Simulation summary

amorphous InGaZnO4 of low density (5.53 g/cm³), O atom (bonded to 2 Ga and 1 Zn; 2.84 Å from the defect) at an O vacancy holding one H (charge +1; as H on metal; the missing O was bonded to 3 In and 1 Ga; nearest metals Ga at 1.9 Å, In at 2.3 Å, In at 2.4 Å, In at 2.5 Å and In at 3.0 Å) | HSE06 on r2SCAN geometries (remark: such values missed their lab check; a learned potential made the glass) | ¹⁷O C_Q: 5.00 MHz